Simulation summary

1. clean TiN(100), reaction WCl5 → WCl4* + Cl*, cell footprint 1.16 nm²: r2SCAN+rVV10 dTS(W–Cl) of the bond cleaved in the reaction 3.32 Å, lower bound on the imaginary frequency of the transition state 62 1/cm, ΔZPE‡ relative to the separated reactants 0.04 eV
2. W(110) with 0.9×10¹⁴ Cl/cm² on its terrace, etch step *WOCl + *Cl → WOCl2(g) (the W is an adatom, and takes Cl from the terrace), simulation cell with a 1.13 nm² cross-section parallel to the surface: r2SCAN+rVV10 tungsten-chlorine distance in the transition-state geometry, for the bond that forms 2.43 Å, W–Cl separation at the saddle point (shortest of 3 bonds broken in the reaction) 4.13 Å, W–Cl separation at the saddle point (longest of 3 bonds broken in the reaction) 6.26 Å, lower bound on the imaginary frequency of the transition state 96 1/cm